First-principles data

[harmonic transition-state theory on r2SCAN+rVV10//rev-vdW-DF2] chlorine-assisted abstraction NH3* + Cl* → NH2* + HCl* on Mo(110) precovered with 8.9 Cl per nm², in-plane cell area 1.12 nm² (remark: the same calculation in rev-vdW-DF2 missed its lab check on clean surfaces' barriers; the barrier may be too high, as the path starts above the reactants' lowest state; the layer rearranges into a higher form than its reference, and a lower one may exist): log10 of the reverse rate constant in s⁻¹ at 300 °C, per site at unit coverages = 10.3
[harmonic transition-state theory on r2SCAN+rVV10//rev-vdW-DF2] conversion of surface-bound SiH4 to surface-bound SiH3 and one H adatom on Ru(0001) with acac preadsorbed at an areal density of 1.9 nm⁻², 1.59 nm² cell, acac: acetylacetonate (remark: the same calculation in rev-vdW-DF2 missed its lab check on clean surfaces' barriers; a bond is so stretched that an adsorbate may be little more than its pieces; may be too fast, as any rise to the separated fragments isn't counted): log10 of the reverse rate constant in s⁻¹ at 300 °C, per site at unit coverages = 9.2